We ran PBEsol ΔSCF on HSE06 geometries on a Si atom (bonded to 3 Si at 2.36 to 2.50 Å; 2.1 Å from the defect's centre; 8.2 Å into the Si from the other interface) at a Si vacancy (charge 0; 9.3 Å into the Si from the interface) in a stack of Si3N4 on (001)-oriented Si (remark: atoms' shifts narrowly missed their lab check; one small model of the interface; the frozen core made Si's shifts 12% too large in test molecules) and found that its Si 2p core-level shift relative to the mean binding energy inside defect-free Si is -0.02 eV, its Si 2p core-level shift in the initial-state approximation, relative to the average for atoms inside the silicon in the absence of the defect is 0.47 eV and its contribution of final-state effects to ΔEB(Si 2p), measured from the mean EB inside the Si without the defect is -0.49 eV.
When a Si atom (bonded to 4 C at 1.86 to 1.95 Å; 2.5 Å from the defect's centre; 0.7 Å into the 4H-SiC from the interface at the Si face (0001) of 4H-SiC) at interstitial H (charge 0; spin moment 1 μB; 1.1 Å into the amorphous SiO2 from the interface at the Si face (0001) of 4H-SiC) in a stack of 4H-SiC with a nitrided SiO2 dielectric on its polar faces is calculated with PBEsol ΔSCF on HSE06 geometries (remark: atoms' shifts narrowly missed their lab check; one small model of the interface; the mean of any spin-split line; the frozen core made Si's shifts 12% too large in test molecules), the Si 2p XPS peak shift toward higher binding energy relative to the mean line inside defect-free 4H-SiC is -0.04 eV.
When a Si atom (bonded to 2 O at 1.62 to 1.64 Å, 1 F at 1.67 Å and 1 N at 1.73 Å; bonded to the added F; 1.8 Å into the amorphous Si4O5N2 from the interface) at an O vacancy with added F (charge +1; 0.3 Å into the amorphous Si4O5N2 from the interface) in a stack of Si4O5N2 on (001)-oriented Si is calculated with r²SCAN ΔSCF on HSE06 geometries (remark: atoms' shifts narrowly missed their lab check; one small model of the interface; a final state kept from drawing electrons into an empty level; the frozen core made Si's shifts 12% too large in test molecules), the Si 2p core-level shift relative to the same atom in the defect-free structure is 1.31 eV.
When a Si atom (bonded to 2 O at 1.62 Å and 2 Si at 2.32 to 2.35 Å; bonded to the added O; 1.0 Å into the Si from the interface) at interstitial O (charge 0; 0.3 Å into the Si from the interface) in a stack of SiO2 on (110)-oriented Si is calculated with PBEsol ΔSCF on HSE06 geometries (remark: atoms' shifts narrowly missed their lab check; one small model of the interface; the frozen core made Si's shifts 12% too large in test molecules), the Si 2p core-level shift relative to the mean binding energy inside defect-free Si is 1.23 eV, the Si 2p core-level shift in the initial-state approximation, relative to the average for atoms inside the silicon in the absence of the defect is 0.48 eV and the contribution of final-state effects to ΔEB(Si 2p), measured from the mean EB inside the Si without the defect is 0.75 eV.
When a Si atom (bonded to 3 O at 1.67 to 1.71 Å; 2.2 Å from the defect's centre; 0.9 Å into the amorphous SiO2 from the interface) at an O vacancy with added 2 H (charge -2; 1.1 Å into the amorphous HfO2 from the interface) in a stack of bilayer of a-HfO2 on top of a-SiO2 is calculated with PBEsol ΔSCF on HSE06 geometries (remark: atoms' shifts narrowly missed their lab check; one small model of the interface; the frozen core made Si's shifts 12% too large in test molecules), the Si 2p core-level shift with respect to the mean binding energy in the interior of a-SiO2 without the defect is -2.12 eV, the Si 2p ΔBE (initial-state part, ref. mean BE inside a-SiO2 without the defect) is -1.29 eV and the Si 2p binding energy shift arising from final-state effects, relative to the average line inside the amorphous SiO2 in the absence of the defect is -0.83 eV.
When a Si atom (bonded to 1 H at 1.71 Å and 4 Si at 2.33 to 2.53 Å; bonded to the added H; 6.3 Å into the Si from the interface) at interstitial H (charge -1; 7.3 Å into the Si from the interface) in a stack of coherently strained Si0.5Ge0.5 on (001) silicon is calculated with r²SCAN ΔSCF on HSE06 geometries (remark: atoms' shifts narrowly missed their lab check; one small model of the interface; the frozen core made Si's shifts 12% too large in test molecules), the Si 2p core-level shift relative to the same atom in the defect-free structure is -0.42 eV.
When a Si atom (bonded to 3 O at 1.62 to 1.66 Å and 1 Si at 2.44 Å; 1.4 Å from the defect's centre; 5.7 Å into the amorphous SiO2 from the interface) at an O vacancy (charge 0; 5.5 Å into the amorphous SiO2 from the interface) in a stack of SiO2 film on the GaN(1-100) substrate is calculated with r²SCAN ΔSCF on HSE06 geometries (remark: atoms' shifts narrowly missed their lab check; one small model of the interface; the frozen core made Si's shifts 12% too large in test molecules), the Si 2p core-level shift relative to the same atom in the defect-free structure is -0.57 eV.
We ran HSE06 ΔSCF on a Si atom (bonded to 1 H at 1.55 Å, 2 Si at 2.36 to 2.38 Å and 1 P at 2.37 Å; bonded to the added H and P; 1.3 Å into the Si0.75Ge0.25 from the Si0.75Ge0.25/SiO2 interface at the channel's upper face) at P on Si's site with added H (charge 0; 1.9 Å into the Si0.75Ge0.25 from the Si0.75Ge0.25/SiO2 interface at the channel's upper face) in a stack of HfO2/SiO2 on Si0.75Ge0.25(001) pseudomorphically strained to Si (remark: atoms' shifts narrowly missed their lab check; one small model of the interface; the alloy is an ordered stand-in; the frozen core made Si's shifts 12% too large in test molecules) and found that its Si 2p core-level shift relative to the mean binding energy inside defect-free Si0.75Ge0.25 is 0.33 eV.
When a Si atom (bonded to 4 N at 1.69 to 1.90 Å; 4.9 Å from the defect's centre; 2.4 Å into the amorphous Si3N4 from the interface) at a Si dangling bond (backed by three N) with Al in place of the Si (charge 0; 1.8 Å into the amorphous Si3N4 from the interface) in a stack of SiO2 on the Si3N4 substrate is calculated with PBEsol ΔSCF on HSE06 geometries (remark: atoms' shifts narrowly missed their lab check; one small model of the interface; the frozen core made Si's shifts 12% too large in test molecules), the Si 2p core-level shift with respect to the mean binding energy in the interior of a-Si3N4 without the defect is 0.88 eV, the Si 2p ΔBE (initial-state part, ref. mean BE inside a-Si3N4 without the defect) is 0.99 eV and the Si 2p binding energy shift arising from final-state effects, relative to the average line inside the amorphous Si3N4 in the absence of the defect is -0.11 eV.
We ran PBEsol ΔSCF on HSE06 geometries on a Si atom (bonded to 3 O at 1.62 to 1.65 Å and 1 Si at 2.39 Å; 1.3 Å from the defect's centre; 3.8 Å into the amorphous SiO2 from the interface) at an O vacancy (charge 0; 3.2 Å into the amorphous SiO2 from the interface) in a stack of bilayer of a-SiO2 on top of a-InGaZnO4 (remark: atoms' shifts narrowly missed their lab check; one small model of the interface; the frozen core made Si's shifts 12% too large in test molecules) and found that its Si 2p core-level shift relative to the same atom in the defect-free structure is -0.64 eV, its Si 2p chemical shift due to initial-state effects, relative to the same atom in the defect-free system is -0.13 eV and its final-state term of ΔEB(Si 2p) relative to the same atom in the defect-free model is -0.51 eV.
We ran HSE06 ΔSCF on a Si atom (bonded to 3 O at 1.63 to 1.67 Å and 1 Si at 2.37 Å; 1.4 Å from the defect's centre; 2.5 Å into the amorphous SiO2 from the interface) at an O vacancy (charge 0; 3.1 Å into the amorphous SiO2 from the interface) in a stack of bilayer of a-Al2O3 on top of a-SiO2 (remark: atoms' shifts narrowly missed their lab check; one small model of the interface; the frozen core made Si's shifts 12% too large in test molecules) and found that its Si 2p core-level shift with respect to the mean binding energy in the interior of a-SiO2 without the defect is -0.53 eV.
When a Si atom (bonded to 3 O at 1.61 to 1.66 Å and 1 Si at 2.35 Å; 1.3 Å from the defect's centre; 2.0 Å into the amorphous SiO2 from the interface) at an O vacancy (charge 0; 1.8 Å into the amorphous SiO2 from the interface) in a stack of a-SiO2/ML-MoS2 is calculated with r²SCAN ΔSCF on HSE06+D3(BJ) geometries (remark: atoms' shifts narrowly missed their lab check; one small model of the interface; the frozen core made Si's shifts 12% too large in test molecules), the Si 2p core-level shift with respect to the mean binding energy in the interior of a-SiO2 without the defect is -1.24 eV.
When a Si atom (bonded to 3 O at 1.62 to 1.65 Å and 1 Si at 2.56 Å; 1.3 Å from the defect's centre; 1.7 Å into the amorphous SiO2 from the interface) at an O vacancy (charge 0; 2.2 Å into the amorphous SiO2 from the interface) in a stack of SiO2 on Si0.75Ge0.25(001) strained to Si is calculated with r²SCAN ΔSCF on HSE06 geometries (remark: atoms' shifts narrowly missed their lab check; one small model of the interface; the alloy is an ordered stand-in; the frozen core made Si's shifts 12% too large in test molecules; includes this model's interface dipole), the Si 2p core-level shift relative to the mean binding energy inside defect-free Si0.75Ge0.25 is 3.25 eV.
We ran r²SCAN ΔSCF on HSE06 geometries on a Si atom (bonded to 1 H at 1.48 Å and 4 N at 1.79 to 2.08 Å; bonded to the added H; 1.3 Å into the amorphous Si3N4 from the interface at the N face (000-1) of GaN) at interstitial H (charge -1; 1.0 Å into the amorphous Si3N4 from the interface at the N face (000-1) of GaN) in a stack of Si3N4 on the polar faces of GaN (remark: atoms' shifts narrowly missed their lab check; one small model of the interface; the frozen core made Si's shifts 12% too large in test molecules) and found that its Si 2p core-level shift relative to the same atom in the defect-free structure is -1.23 eV.
We ran HSE06 ΔSCF on r²SCAN geometries on an Ir interstitial in 4H-silicon carbide in P6_3mc (4H polytype, charge +3, atom: Si with 4 C at 1.75 to 2.04 Å and 1 Ir at 2.20 Å, 2.2 Å from the defect) (remark: such values missed their lab check; the frozen core may make Si's shifts 10 to 20% too large) and found that its Si 2p core-level shift relative to the same site in the perfect crystal is 2.19 eV and its Si 2p core-level binding energy shift relative to the average over Si sites in the perfect crystal is 2.21 eV.
When Au at a substitutional site adjacent to Ga at a substitutional site in diamond cubic silicon (charge -2, atom: Si with 3 Si at 2.32 to 2.36 Å and 1 Au at 2.36 Å, 2.4 Å from the defect) is calculated with PBEsol ΔSCF on r²SCAN geometries (remark: such values missed their lab check; one k-point can split like atoms by about 0.3 eV; the frozen core may make Si's shifts 10 to 20% too large), the Si 2p core-level shift relative to the perfect crystal is -1.08 eV.
We ran HSE06 ΔSCF on a Si atom (bonded to 1 F at 1.59 Å, 1 O at 1.63 Å and 2 Si at 2.32 to 2.33 Å; bonded to the added F; 0.6 Å into the Si from the Si/SiO2 interface at the channel's lower face) at a Si dangling bond (backed by two Si and one O) with added F (charge 0; at the Si/SiO2 interface at the channel's lower face) in a stack of HfO2/SiO2 on silicon(001) (model 2) (remark: atoms' shifts narrowly missed their lab check; one small model of the interface; the frozen core made Si's shifts 12% too large in test molecules) and found that its Si 2p core-level shift relative to the mean binding energy inside defect-free Si is 1.77 eV.